First-principles data

| crystal | system | theory | remark | reaction energy ΔE for V_O (charge 0) + ½F2 → filled site (charge +1) with EF at the conduction band minimum (negative if favourable) [eV] | reaction energy ΔE for V_O (charge +2) + ½F2 → filled site (charge +1) with EF at the conduction band minimum (negative if favourable) [eV] |
|---|---|---|---|---|---|
| F on O's site in amorphous InGaZnO4 | at an O site originally bonded to Zn at 1.91 Å, In at 2.09 Å, In at 2.18 Å, In at 2.27 Å | r²SCAN | a learned potential made the glass; not checked against measurements; one site in one model | -4.33 | -5.17 |